First-principles data

| Compound | System | Functional | Remark | ⁷¹Ga quadrupolar coupling constant C_Q [MHz] |
|---|---|---|---|---|
| a-InGaZnO4 obtained at a quenching rate of 3 K ps⁻¹ | Ga atom (bonded to 5 O; 3.53 Å from the defect) at an O vacancy holding one H (charge -1; as H on metal; the missing O was bonded to 3 In; nearest metals In at 1.6 Å, In at 2.1 Å, In at 2.2 Å, Ga at 2.9 Å and Ga at 3.5 Å) | HSE06 on r²SCAN geometries | such values missed their lab check; a learned potential made the glass; metals trap two of the electrons, and in HSE06 such forms are almost never as stable as charge +1 | -12.2 |